According to PBEsol, the (001) surface of MoPt2 [Immm] (12.4 Å film) has a specific surface energy of 2.7 J m⁻².
At the LDA level, the (010) surface of AgBi2S3Cl [P21/m] (6.0 Å film) (remark: doubtful: it includes the strain energy of another functional's geometry) shows a specific surface energy of 0.8 J m⁻².
According to PET-OMat-S (machine-learned potential), a (110)-oriented surface of TaW2Mo [#99] (9.0 Å film) has a specific surface energy of 3.0 J m⁻².
At the PET-OMat-S (machine-learned potential) level, a (010)-oriented surface of Pb5S2Se3 [#71] (12.1 Å film) shows a specific surface energy of 0.1 J m⁻².
At the MACE-MPA-0 (machine-learned potential) level, a (110)-oriented surface of TiMoN [#109] (5.9 Å film) shows a specific surface energy of 2.4 J m⁻².
At the PBEsol level, a (010)-oriented surface of Bi3AsSe3 [#11] (8.4 Å film) shows a specific surface energy of 0.3 J m⁻².
According to PET-OMat-S (machine-learned potential), a (101)-oriented surface of Cs2TeCl4I2 [#139] (18.8 Å film) has a specific surface energy of 0.0 J m⁻².
At the r2SCAN level, the (010) surface of SrPdNiAl5 [Imm2] (10.8 Å film) shows a specific surface energy of 1.4 J m⁻².
According to HSE06, a (001)-oriented surface of TaNb2 [#139] (19.7 Å film) (remark: doubtful: it includes the strain energy of another functional's geometry) has a specific surface energy of 2.4 J m⁻².
At the WC level, a (100)-oriented surface of KAuO2 [#63] (10.8 Å film) (remark: doubtful: it includes the strain energy of another functional's geometry) shows a specific surface energy of 0.2 J m⁻².
According to HSE06, a (11-20)-oriented surface of MgZn3Se3Te [#160] (8.2 Å film) has a specific surface energy of 0.3 J m⁻².
At the PBEsol level, the (0001) surface of IrCu2 [P-3m1] (18.8 Å film) shows a specific surface energy of 2.0 J m⁻².
According to r2SCAN+D3(BJ), a (001)-oriented surface of CsTl2NbTe4 [#121] (9.0 Å film) has a specific surface energy of 0.2 J m⁻².
At the vdW-DF3-opt2 level, a (100)-oriented surface of Sr2Pt2In [#15] (19.9 Å film) (remark: doubtful: it includes the strain energy of another functional's geometry) shows a specific surface energy of 1.0 J m⁻².
At the SOGGA level, a (11-20)-oriented surface of ScAu2AgGa2 [#164] (8.9 Å film) (remark: doubtful: it includes the strain energy of another functional's geometry) shows a specific surface energy of 1.3 J m⁻².
At the PBEsol level, a (11-20)-oriented surface of Ti2CSb [#166] (4.8 Å film) shows a specific surface energy of 2.0 J m⁻².
According to r2SCAN, a (10-10)-oriented surface of La6Co2Ni [#162] (11.9 Å film) (remark: doubtful: it includes the strain energy of another functional's geometry) has a specific surface energy of 0.9 J m⁻².
According to PBEsol, a (10-10)-oriented surface of Sr3RhIn3Sn2 [#189] (13.3 Å film) has a specific surface energy of 0.7 J m⁻².
According to HSE06, the (11-20) surface of BaVF6 [R-3m] (3.7 Å film) has a specific surface energy of 0.2 J m⁻².
At the PET-OMat-S (machine-learned potential) level, a (100)-oriented surface of Pd5Zn2Al [#139] (4.0 Å film) shows a specific surface energy of 1.3 J m⁻².
According to HSE06, a (11-20)-oriented surface of BaHfP2 [#166] (3.9 Å film) (remark: doubtful: it includes the strain energy of another functional's geometry) has a specific surface energy of 0.6 J m⁻².
According to PET-OMat-S (machine-learned potential), a (101)-oriented surface of W3RuIr2 [#123] (8.0 Å film) has a specific surface energy of 3.0 J m⁻².
At the HSE06 level, a (100)-oriented surface of Co2N [#58] (6.3 Å film) (remark: doubtful: it includes the strain energy of another functional's geometry) shows a specific surface energy of 2.1 J m⁻².
At the rev-vdW-DF2 level, the (11-20) surface of TiZnGa [P-6m2] (12.5 Å film) (remark: doubtful: it includes the strain energy of another functional's geometry) shows a specific surface energy of 1.5 J m⁻².